Calculated properties

LAK on r2SCAN geometries run on non-crystalline In–Ga–Zn oxide with [In]:[Ga]:[Zn] = 4:1:1, O atom (bonded to 3 In and 1 Zn; 2.47 Å from the defect) at an O vacancy (charge +2; the missing O was bonded to 4 In; nearest metals In at 2.3 Å, In at 2.3 Å, In at 2.5 Å, In at 2.6 Å and Ga at 3.7 Å) (remark: such values missed their lab check; a learned potential made the glass) finished: C_Q (e²qQ/h) of ¹⁷O = -2.18 MHz
DFT-LDA run on tetragonal polymorph of Hf0.5Zr0.5O2 (P42/nmc) with titanium replacing 12.5% of the host cations, clamped to the polar phase's (001) plane at 0% biaxial strain, in its own lowest orientation, one quasi-random Hf14Zr14Ti4O64 cell (remark: the same calculation in r2SCAN+rVV10 missed its lab check; the tetragonal cell is distorted, and is tetragonal only on average) finished: mean static relative permittivity at constant strain = 41.2, strain-clamped static relative permittivity normal to the film, fourfold axis perpendicular to the film normal = 52.9, lowest principal low-frequency permittivity at constant strain, electronic plus ionic = 20.1, ε_2^S (static, ε_1^S ≤ ε_2^S ≤ ε_3^S, principal values) = 47.4, highest principal component of the static clamped-strain permittivity = 56.0
HSE06-D3(BJ)//r2SCAN+rVV10 run on hydroxylated α-cristobalite SiO2(101) surface with a single-silanol density of 4.9 OH/nm², etch step (*O)3Si(OH) + HF(g) + HF(g) → (*O)3SiF + HF(g) + H2O(g) (HF replacing OH, with a second HF as the proton's relay), 1.63 nm² cell (remark: r2SCAN+rVV10 missed its lab check on barriers) finished: activation barrier relative to the adsorbed state = 0.90 eV, transition-state energy relative to the separated reactants = -0.20 eV, reverse reaction barrier with the products still adsorbed = 1.44 eV, max_(i<j) (E_j − E_i) along the reaction path, including desorption = 1.33 eV
HSE run on theta-Al2O3, interstitial fluorine diffusion, path: the lowest for long-range travel along one line, charge -1 (remark: not checked against measurements) finished: barrier height for migration = 0.63 eV, pressure derivative of the migration barrier, dE_m/dP = -2.7 Å³, slope of migration energy vs. tensile biaxial strain in the (001) plane = 45 meV/%, slope of the hopping barrier versus tensile strain for uniaxial loading along [100] = 111 meV/%